Calculated properties

a shorted capacitor of polar (Pca21) HfO2 (001) between W(110) electrodes, 8 cation planes thick, bcc W strained to fit the film, abrupt single-domain model, polarization counted from cubic fluorite, with 1/2 N added for each outermost cation at its top interface, polarized toward the top interface, planes counted from the interface that the polarization points away from by r2SCAN+rVV10 (remark: not checked against measurements) → out-of-plane polar displacement of cations relative to anions in cation layer 2 0.28 Å, out-of-plane polar displacement of cations relative to anions in cation layer 3 0.29 Å, out-of-plane polar displacement of cations relative to anions in cation layer 4 0.29 Å, out-of-plane polar displacement of cations relative to anions in cation layer 5 0.30 Å, out-of-plane polar displacement of cations relative to anions in cation layer 6 0.30 Å, out-of-plane polar displacement of cations relative to anions in cation layer 7 0.30 Å
polar Pca2_1 Hf0.5Zr0.5O2(001) slab between the Ta faces of two TaN(111) electrodes shorted together, 8 cation planes thick, ordered alloy, rock-salt TaN strained to fit the film, abrupt single-domain model, polarization counted from cubic fluorite, with 1/2 O removed for each outermost cation at its top interface, polarized toward the top interface, planes counted from the interface that the polarization points away from by r2SCAN+rVV10 (remark: not checked against measurements; an electrode reconstructed) → out-of-plane polar displacement of cations relative to anions in cation layer 2 0.25 Å, out-of-plane polar displacement of cations relative to anions in cation layer 3 0.26 Å, out-of-plane polar displacement of cations relative to anions in cation layer 4 0.27 Å, out-of-plane polar displacement of cations relative to anions in cation layer 5 0.27 Å, out-of-plane polar displacement of cations relative to anions in cation layer 6 0.26 Å, out-of-plane polar displacement of cations relative to anions in cation layer 7 0.25 Å
polar Pca2_1 Hf0.5Zr0.5O2(001) slab between the Ti faces of two TiN(111) electrodes shorted together, 8 cation planes thick, ordered alloy, rock-salt TiN strained to fit the film, abrupt single-domain model, polarization counted from cubic fluorite, polarized from bottom to top, with one added O atom between cation planes 5 and 6 from the bottom, one per 79 Å², neutral cell, planes counted from the interface that the polarization points away from by r2SCAN+rVV10 (remark: not checked against measurements; the added atom left the layer that it was put in; the film became distorted at an interface) → out-of-plane polar displacement of cations relative to anions in cation layer 2 0.26 Å, out-of-plane polar displacement of cations relative to anions in cation layer 3 0.27 Å, out-of-plane polar displacement of cations relative to anions in cation layer 4 0.28 Å, out-of-plane polar displacement of cations relative to anions in cation layer 5 0.28 Å, out-of-plane polar displacement of cations relative to anions in cation layer 6 0.28 Å, out-of-plane polar displacement of cations relative to anions in cation layer 7 0.17 Å
polar Pca2_1 Hf0.5Zr0.5O2(001) slab between the O faces of two RuO2(100) electrodes shorted together, 8 cation planes thick, ordered alloy, rutile RuO2 strained to fit the film, abrupt single-domain model, polarization counted from cubic fluorite, with 1 O removed for each outermost cation at its top interface, polarized toward the top interface, planes counted from the interface that the polarization points away from by r2SCAN+rVV10 (remark: not checked against measurements; an electrode reconstructed) → out-of-plane polar displacement of cations relative to anions in cation layer 2 0.19 Å, out-of-plane polar displacement of cations relative to anions in cation layer 3 0.23 Å, out-of-plane polar displacement of cations relative to anions in cation layer 4 0.23 Å, out-of-plane polar displacement of cations relative to anions in cation layer 5 0.24 Å, out-of-plane polar displacement of cations relative to anions in cation layer 6 0.24 Å, out-of-plane polar displacement of cations relative to anions in cation layer 7 0.24 Å
MFM capacitor at 0 V (ferroelectric: Pca21 Hf0.5Zr0.5O2 (001), both electrodes: Si-terminated CoSi2 (001)), 8 cation planes thick, ordered alloy, fluorite-type CoSi2 strained to fit the film, abrupt single-domain model, polarization counted from cubic fluorite, with 1/2 O removed for each outermost cation at its top interface, polarized toward the top interface, planes counted from the interface that the polarization points away from by r2SCAN+rVV10 (remark: not checked against measurements; the electrode is strained by up to 5.1%) → out-of-plane polar displacement of cations relative to anions in cation layer 2 0.28 Å, out-of-plane polar displacement of cations relative to anions in cation layer 3 0.28 Å, out-of-plane polar displacement of cations relative to anions in cation layer 4 0.28 Å, out-of-plane polar displacement of cations relative to anions in cation layer 5 0.28 Å, out-of-plane polar displacement of cations relative to anions in cation layer 6 0.29 Å, out-of-plane polar displacement of cations relative to anions in cation layer 7 0.28 Å
polar Pca2_1 ZrO2(001) slab between the N faces of two TiN(111) electrodes shorted together, 8 cation planes thick, rock-salt TiN strained to fit the film, abrupt single-domain model, polarization counted from cubic fluorite, planes counted from the interface that the polarization points away from by r2SCAN+rVV10 (remark: not checked against measurements; an electrode reconstructed) → out-of-plane polar displacement of cations relative to anions in cation layer 2 0.37 Å, out-of-plane polar displacement of cations relative to anions in cation layer 3 0.37 Å, out-of-plane polar displacement of cations relative to anions in cation layer 4 0.38 Å, out-of-plane polar displacement of cations relative to anions in cation layer 5 0.38 Å, out-of-plane polar displacement of cations relative to anions in cation layer 6 0.40 Å, out-of-plane polar displacement of cations relative to anions in cation layer 7 0.41 Å
MFM capacitor at V = 0 (film: Pca21 ZrO2 (001), both electrodes: W (110)), 8 cation planes thick, bcc W strained to fit the film, abrupt single-domain model, polarization counted from cubic fluorite, with 1/2 O added for each outermost cation at its top interface, polarized toward the top interface, planes counted from the interface that the polarization points away from by r2SCAN+rVV10 (remark: not checked against measurements) → out-of-plane polar displacement of cations relative to anions in cation layer 2 0.25 Å, out-of-plane polar displacement of cations relative to anions in cation layer 3 0.27 Å, out-of-plane polar displacement of cations relative to anions in cation layer 4 0.27 Å, out-of-plane polar displacement of cations relative to anions in cation layer 5 0.28 Å, out-of-plane polar displacement of cations relative to anions in cation layer 6 0.28 Å, out-of-plane polar displacement of cations relative to anions in cation layer 7 0.28 Å
shorted capacitor of polar (Pca21) Hf0.5Zr0.5O2 (001) on Ti-ended TiN(111) and under Ta-ended TaN(111), 8 cation planes thick, ordered alloy, rock-salt TiN and rock-salt TaN strained to fit the film, abrupt single-domain model, polarization counted from cubic fluorite, polarized away from the top interface, planes counted from the interface that the polarization points away from by r2SCAN+rVV10 (remark: not checked against measurements; an electrode reconstructed; the film became distorted at an interface) → out-of-plane polar displacement of cations relative to anions in cation layer 2 0.25 Å, out-of-plane polar displacement of cations relative to anions in cation layer 3 0.26 Å, out-of-plane polar displacement of cations relative to anions in cation layer 4 0.26 Å, out-of-plane polar displacement of cations relative to anions in cation layer 5 0.26 Å, out-of-plane polar displacement of cations relative to anions in cation layer 6 0.26 Å, out-of-plane polar displacement of cations relative to anions in cation layer 7 0.17 Å